Calculated properties

trigonal Y₃Sc₃IrTe₂ [P31m, No. 157], neutral Ir self-interstitial (Irᵢ), 27-atom cell by r2SCAN => mean density of states in a window of roughly ±0.4 eV centred on E_F 0.751 states/eV per atom